Calculated properties

| crystal | space group | case | theory | remark | result |
|---|---|---|---|---|---|
| TaNb2WS8 | R3m | Br substituting for S (site 5 of 8), 1 in 24 | r²SCAN+D3(BJ) | - | lattice constant a 3.291 Å; lattice constant c 73.25 Å; mean distance from the doped site to its 3 nearest neighbours 2.659 Å; change in volume per atom 0.722 % |
| AgP2F12 | - | As substituting for P in a sheet, 1 in 6 | LDA | doubtful: it includes the strain energy of another functional's geometry | substitution energy 3.66 eV |
| inverse trirutile WV2O6 | - | Sn incorporated on the vanadium sublattice, on 1 of 8 sublattice sites | SOGGA | doubtful: it includes the strain energy of another functional's geometry | substitution energy 2.49 eV |
| (10-10) trigonal ZrNiAuAl surface | P-3m1 | film 7.4 angstroms in thickness | PET-MAD-S 1.6 (machine-learned potential) | - | surface energy 2.12 J/m² |
| trigonal Al2InB3P3Sb3 | P31m | - | HSE06 | - | energy of formation -0.08 eV per atom |
| orthorhombic NaBaNb2O6 | Cmmm | neutral Nb self-interstitial, supercell of 30 atoms | LDA | - | density of states within about 0.4 eV of the Fermi level 0.272 states/eV per atom |
| wolframite-type indium niobate | - | Te incorporated on the In sublattice, on 1 of 4 sublattice sites | PBEsol+DMFT | - | largest lasting moment of a d shell in the paramagnet 0.351 μB; largest instantaneous moment of a d shell 1.389 μB |
| YPt2Pd | P4/mmm | Ni substituting for Pt, 1 in 16 | r²SCAN+rVV10 | - | density of states within about 0.4 eV of the Fermi level 0.672 states/eV per atom |
| Co4ZnGa3 | R-3m | (11-20) surface, 4.0 Å film | r²SCAN | doubtful: the cells may be in different spin or electronic states, so their differences needn't come from the stated change | work function 4.57 eV |
| (11-20) rhombohedral CuGePSe surface | R3m | film 5.8 angstroms in thickness | r²SCAN | - | density of states within about 0.2 eV of the Fermi level 0.483 states/eV per atom |
| tetragonal Sr2AgGa3Ge4 | P-4m2 | - | r²SCAN+SOC | - | density of states within about 0.4 eV of the Fermi level 0.290 states/eV per atom |
| Mn5Si3-type pentatitanium trisilicide | - | - | v2-sregTM | - | density of states within about 0.4 eV of the Fermi level 0.692 states/eV per atom |
| LaOsGe3 | I4mm | (100) surface, 8.8 Å film | WC | doubtful: it includes the strain energy of another functional's geometry | surface energy 1.32 J/m² |
| orthorhombic perovskite strontium zirconate | Pnma | Ta incorporated on the Zr sublattice, on 1 of 8 sublattice sites | PBEsol | - | substitution energy 2.30 eV |
| (100) tetragonal CaAu2GaAl surface | I-4m2 | film 8.3 angstroms in thickness | r²SCAN | - | surface energy 1.02 J/m² |
| tetragonal Ag2GaBO4 | I-4 | - | PBEsol | - | energy of formation -1.34 eV per atom |
| akimotoite (magnesium metasilicate) | R-3 | Fe incorporated on the Si sublattice, 25% Fe-doped | r²SCAN+rVV10 | doubtful: the run may have ended in a false, metastable or unconverged electronic or spin state | net spin moment of the cell 4 μB; largest spin moment on one atom 3.356 μB |
| (11-20) hexagonal Nb4AlC2As surface | P-6m2 | film 6.4 angstroms in thickness | r²SCAN+D3(BJ) | - | computed band gap 0.00 eV |
| (110) orthorhombic Cr3CAs surface | Cmcm | film 8.4 angstroms in thickness | r²SCAN | not the ground state; doubtful | computed band gap 0.00 eV |
| (100) orthorhombic Ti2NbVO8 surface | Imm2 | film 9.8 angstroms in thickness | PBEsol | - | surface energy 0.81 J/m² |
| (001) tetragonal chromium(II) bromide surface | P42/mnm | film 7.5 angstroms in thickness | HISS | - | computed band gap 3.04 eV |
| A15 V3Pd | Pm-3n | In incorporated on the vanadium sublattice, on 1 of 24 sublattice sites | BEEF-vdW | - | density of states within about 0.4 eV of the Fermi level 1.271 states/eV per atom |
| (110) cubic TiMnIrSn surface | F-43m | film 4.4 angstroms in thickness | r²SCAN+rVV10 | doubtful | work function 4.45 eV |
| (11-20) trigonal RhPd surface | P3m1 | film 9.5 angstroms in thickness | r²SCAN+SOC | - | density of states within about 0.2 eV of the Fermi level 1.695 states/eV per atom |